In-Zn-O in the amorphous phase (In:Zn at. ratio 1:2), random atom, undefected / LAK ΔSCF on r2SCAN geometries (remark: not checked against measurements; a learned potential made the glass) / O 1s chemical shift with respect to the average O 1s binding energy in the defect-free film, highest of 16 sites: 0.48 eV / intersite spread in the chemical shift of the O 1s photoelectron binding energy (1σ, 16 sites): 0.28 eV / ΔBE(O 1s) vs. the defect-free film's O mean, avg. of the 3 sites bonded to 2 In + 2 Zn: -0.01 eV / ΔBE(O 1s) vs. the defect-free film's O mean, avg. of the 3 sites bonded to 3 In + 1 Zn: 0.09 eV / ΔBE(O 1s) vs. the defect-free film's O mean, avg. of the 4 sites bonded to 1 In + 3 Zn: 0.05 eV / Zn 2p core-level shift (CLS) averaged over 4 sites and referenced to the mean Zn binding energy in the defect-free film: 0.24 eV
acetylacetonate transfer from adsorbed Al(N(CH3)2)(acac) to the Al/Rh-terminated RhAl(110) surface leaving adsorbed Al(N(CH3)2), acac: acetylacetonate / harmonic transition-state theory on optB88-vdW//rev-vdW-DF2 (remark: the same calculation in rev-vdW-DF2 missed its lab check on barriers; DFT didn't follow the whole path) / lg(k_fwd/s⁻¹) at 200 °C: -1.8 / lg(k_fwd/s⁻¹) at 300 °C: 1.1 / lg(k_fwd/s⁻¹) at 400 °C: 3.1 / log10 of the reverse rate constant in s⁻¹ at 300 °C, per site at unit coverages: 12.6
amorphous phase of In-Ga-Zn-O with 4:1:1 cation stoichiometry, Ga atom (bonded to 4 O; 3.05 Å from the defect) at an O vacancy (charge +2; the missing O was bonded to 1 In, 1 Ga and 2 Zn; nearest metals In at 2.3 Å, Zn at 2.4 Å, Zn at 2.5 Å, Ga at 3.1 Å and Zn at 3.2 Å) / r²SCAN (remark: not checked against measurements; a learned potential made the glass; includes a lasting rearrangement of the glass; without the cell's charged background, about 0.2 eV higher per unit of positive charge; with the core hole its sign may differ) / initial-state Ga 1s core-level shift (CLS) from the mean Ga binding energy in the defect-free film: -0.19 eV / initial-state ΔBE(Ga 1s) vs. the same atom without the defect: -0.07 eV
otherwise H-covered Si(110), reaction SiH4(g) → SiH3* + H* (dissociative adsorption) at two bonded surface atoms (bare Ge and bare Ge), 1.25 nm² cell / transition-state theory on HSE06-D3(BJ)//r2SCAN+rVV10 (remark: r2SCAN+rVV10 missed its lab check on barriers) / lg(r/s⁻¹) per free surface site, gas → TS, 1 Torr, 400 °C: 0.0 / lg(r/s⁻¹) per free surface site, gas → TS, 1 Torr, 600 °C: 0.7 / lg(r/s⁻¹) per free surface site, gas → TS, 1 Torr, 800 °C: 1.2 / lg(r/s⁻¹) per free surface site, gas → TS, 1 Torr, 1000 °C: 1.5 / log10 of the rate coefficient in s⁻¹ for crossing the barrier out of the adsorbed state at 400 °C: 6.2 / log10 of the rate coefficient in s⁻¹ for crossing the barrier out of the adsorbed state at 600 °C: 7.5
pristine Ru(0001), reaction Hf(NMe2)4 → C8H23HfN4* + H* (by C-H scission; Hf(NMe2)4 = tetrakis(dimethylamido)hafnium) at a full inhibitor layer of C6H6 (bound by C6H6 → C6H6*; 2.5 per nm²), less one molecule per cell,, 1.57 nm² slab cell, gas phase at 10 Pa / transition-state theory on rev-vdW-DF2//r2SCAN+rVV10 (remark: not checked against measurements; an unconfirmed saddle; assumes that the H is carried off; no path to this product was searched; the inhibitors move aside, over an unknown barrier; with estimated vibrations) / log10 of the net turnover frequency in s⁻¹ at 150 °C, neglecting competing reactions: -3.9 / log10 of the net turnover frequency in s⁻¹ at 250 °C, neglecting competing reactions: -4.4 / log10 of the net turnover frequency in s⁻¹ at 350 °C, neglecting competing reactions: -4.8
trichromium silicide [Pm-3n, no. 223], anti-site disordering, long-range order parameter S = 0.75, with 1 fully ordered and 0 fully disordered / r2SCAN on PBEsol geometries / DOS at EF: 0.73 states/(eV atom) / E − E_perfect per atom: 0.128 eV/atom
β-Ga2O3 [C2/m], Cr on Ga's site, charge +1, spin 1, on the Ga site with 6 O at a mean 2.00 Å, about Cs symmetry, nucleus: O with 1 Cr at 1.85 Å and 2 Ga at 1.89 Å, 1.85 Å from the atom with the most spin / r2SCAN on HSE06 geometries / ¹⁷O quadrupolar coupling constant CQ: 3.55 MHz / N↑ − N↓ in the atom's Voronoi cell: -0.054 electrons
polar orthorhombic (Pca21) Hf0.5Zr0.5O2 with Ga on 12.5% of the cation sites and Nb on 12.5% of the cation sites, stress-free, one quasi-random Hf12Zr12Ga4Nb4O64 cell, single domain, axis 1 the long one and 3 along the polarization as counted from fluorite / r2SCAN+rVV10 (remark: not checked against measurements) / stiffness matrix element C44: 74 GPa / stiffness matrix element C55: 63 GPa / stiffness matrix element C66: 99 GPa
InGaZnO4 (amorphous, low density, 5.53 g/cm³), O atom (bonded to 1 In, 1 Ga and 1 Zn at 1.82 to 2.12 Å), defect-free, melt-quenched sample 1 / r2SCAN with semicore states (remark: such values missed their lab check; a learned potential made the glass) / ¹⁷O quadrupole coupling constant (C_Q): 4.89 MHz
Mo [Im-3m], F migration by the interstitial mechanism / r2SCAN + harmonic transition-state theory (remark: not checked against measurements; most of the impurity would be trapped at vacancies, so a measured diffusivity would be lower) / log₁₀ D (D in m²/s) at 100 °C: -9.6 / log₁₀ D (D in m²/s) at 400 °C: -8.5 / log₁₀ D (D in m²/s) at 800 °C: -7.9 / activation energy for diffusion from the Arrhenius slope at 400 °C: 0.19 eV / base-10 logarithm of the Arrhenius prefactor for diffusion in m²/s at 400 °C: -7.0
Cu/Al(100), single adatom at a close-packed step / transition-state theory on RPBE with r2SCAN+rVV10's prefactor (remark: the same calculation in r2SCAN+rVV10 missed its lab check on barriers) / terrace hopping rate per path at 25 °C: 0.053 s⁻¹ / terrace hopping rate per path at 100 °C: 34 s⁻¹ / terrace hopping rate per path at 250 °C: 53000 s⁻¹ / terrace hopping rate per path at 400 °C: 3.1e+06 s⁻¹
low-cristobalite SiO2 (101) facet terminated by single silanols at 4.9/nm², Si atom (in a molecule with no bond to the surface; bonded to 2 H and 2 N) of intact adsorbed SiH2(NEt2)2, at a coverage of 0.61/nm² / r2SCAN on r2SCAN+rVV10 geometries / ground-state Bader charge of Si: 2.84 e / Bader charge of Si with the core hole (hole charge included): 2.36 e / Bader electron gain ΔN of the adsorbate in response to core ionization (overestimates the transferred charge): 0.08